- Ca3GeSe4 [Pm-3m]: DFT (PBEsol) shear modulus (Hill average) 33.70 GPa, Young's modulus (Hill average) 83.73 GPa, elastic constant C11 127.2 GPa, elastic constant C12 17.60 GPa, elastic constant C44 24.07 GPa
- antifluorite lithium oxide, at a pressure of 3 GPa: GLLB-SC hole mass (harmonic mean over directions) 1.663 m_e
- Cu [Fm-3m], at 5 GPa: rSCAN density of states within about 0.2 eV of the Fermi level 0.278 states/eV per atom, mean Fermi velocity 11.65 10⁵ m/s
- ordered In1.5Ga0.5O3 [R3], under +2.4% shear between [0001] and [11-20]: DFT (PBE) energy relative to the unstrained cell 1.295 meV/atom, shear stress 1.390 GPa